1. α-cristobalite SiO2(101) with 4.9 single silanols per nm², gain peak (mostly the antisymmetric C-H stretch of CH3 bonded to C) in the infrared difference spectrum (after less before, reacting groups only, field normal to the surface, 20 cm-1 line width) of the step O-H* + Hf(NEtMe)4 → O-Hf(NEtMe)3* + HNEtMe, 1.6 nm² cell: r2SCAN+rVV10 (remark: such values missed their lab check in r2SCAN+rVV10; the product may have lower forms) harmonic normal-mode frequency 3092 1/cm
2. free-standing (011) slab of polar orthorhombic (Pca21) Hf0.5Zr0.5O2 with 8 cation layers, polar axis along c, alternating Hf and Zr planes, 4 H2O adsorbed per 37 Å² surface cell on each side: LDA on r2SCAN+rVV10 geometries (remark: not checked against measurements; includes the effect of the field from its faces' net charge) surface excess energy per unit area relative to the parent crystal and gaseous H2O at 0 K, averaged over both sides -0.840 J/m2, energy with respect to the bulk monoclinic (P21/c) phase and isolated H2O at 0 K -202.5 meV per cation
3. pristine Si0.5Ge0.5(100) with tilted dimers in a p(2×2) arrangement, reaction PH2(tBu) → PH2* + tBu* (PH2(tBu) = (tert-butyl)phosphine), 1.22 nm² surface unit cell: optB88-vdW//r2SCAN+rVV10 (remark: not checked against measurements; one random arrangement of the alloy) energy of the adsorbed products relative to the separated reactants -1.61 eV
4. reaction Ta(CH3)3Cl2* + Al(CH3)2Cl* → Ta(CH3)3Cl* + Al(CH3)2Cl2* on the Al-terminated Al3Ta(110) surface: harmonic transition-state theory on RPBE//rev-vdW-DF2 (remark: only an estimate, as no saddle converged; further bonds break past the saddle) lg(k_rev/s⁻¹) at 300 °C, site-normalised, unit coverages -3.9
5. a-InGaZnO4 at a low density of 5.24 g/cm³, O atom (bonded to 1 In, 1 Ga and 1 Zn; 3.63 Å from the defect) at interstitial H (charge -1; as a hydroxyl; nearest metals Ga at 2.5 Å, Zn at 2.5 Å, In at 2.7 Å, Zn at 3.0 Å and In at 3.1 Å): r²SCAN (remark: such values missed their lab check; a learned potential made the glass; it may ionize in a larger cell; metals trap two of the electrons, and in HSE06 such forms are almost never as stable as charge +1; includes a lasting rearrangement of the glass) ¹⁷O QCC (C_Q) 4.61 MHz, electric field gradient asymmetry parameter 0.77
6. RuO4 on Si(100)-(2×1) with each dimer atom capped by a single H, coverage 0.85 per nm², reacted: split into RuO2 (on Si) and 2 × O (on Si), 2 Ru-O bonds opened: RPBE-D3//r2SCAN+rVV10 (remark: not checked against measurements; other products may be lower) reaction energy for chemisorption from the gas, with reaction at the surface (negative = exothermic) -5.23 eV
7. diamond (C), substitutional Cd, at the chemical-potential limit giving the lowest formation energy, Δμ(Cd) = 0 eV, Δμ(C) = 0.12 eV (elemental references): r2SCAN with HSE06 band edges (remark: not converged with the cell's size; the defect may not keep this charge in a larger cell; an unsure finite-size correction; not checked against measurements) defect formation energy at the valence band maximum (q = +3) 14.63 eV
8. wurtzite GaN with Si on 6.25% of the cation sites and compensating vacancies on 2.08% of the cation sites, stress-free, one quasi-random Ga44Si3N48 cell, single domain: r2SCAN+rVV10 (remark: not checked against measurements) C11 357 GPa, C12 132 GPa, C13 95 GPa, C33 394 GPa, C44 96 GPa
9. bixbyite In2O3 in No. 206, P on the O site, defect charge +1, P in a relaxed off-site position, scattering by free carriers excluded, 1e20 defects per cm³: HSE06 (partly with r2SCAN force constants) + T-matrix and Boltzmann transport (remark: the same calculation in r2SCAN missed its lab check on dopants that give free carriers) average phonon-defect scattering rate at 0.5 THz due to the mass difference only 0.00025 ns⁻¹, average phonon-defect scattering rate at 1 THz due to the mass difference only 0.0038 ns⁻¹, average phonon-defect scattering rate at 1.5 THz due to the mass difference only 0.019 ns⁻¹, average phonon-defect scattering rate at 2 THz due to the mass difference only 0.059 ns⁻¹, average phonon-defect scattering rate at 3 THz due to the mass difference only 0.23 ns⁻¹, average phonon-defect scattering rate at 4 THz due to the mass difference only 0.29 ns⁻¹
10. cubic Mo in No. 229, substitutional Ge on the Mo site at the 1/2⟨111⟩ screw dislocation, Burgers vector b = 1/2⟨111⟩, ξ = ⟨111⟩, linear defect density of 1 per 8.1 Å: r2SCAN on PBEsol geometries (remark: this method missed its lab check in other metals) segregation energy to the dislocation, sign chosen so that positive means attraction 0.66 eV
11. single Mo adatom on the Cu(100) surface alloy with 25 at.% Zn in the outermost layer: RPBE (remark: the same calculation in r2SCAN+rVV10 missed its lab check on metal adatoms; the added element's arrangement is assumed) adatom adsorption energy, E_ads = E(slab+atom) − E(slab) − E(atom) -2.092 eV
12. bare Ru(0001) surface, reaction [CH3S]* + Ru(tmm)(CO)3 → [CH3S]Ru(tmm)(CO)2* + CO (Ru(tmm)(CO)3 = tricarbonyl(trimethylenemethane)ruthenium) at a full inhibitor layer of methanethiol (bound by MeSH → CH3S* + ½ H2; 6.3 per nm²), 1.57 nm² surface unit cell: optB88-vdW//r2SCAN+rVV10 (remark: not checked against measurements; an unconfirmed saddle) saddle-point energy relative to the isolated reactants 1.46 eV, ΔE‡ (from the adsorbed state) 1.86 eV